Computed values

When Pnma PtGe(011) on Pbam PbZrO3(011) is calculated with r2SCAN+rVV10, the shortest interatomic distance across the interface is 1.79 Å and the potential step due to the interface dipole is 0.58 eV.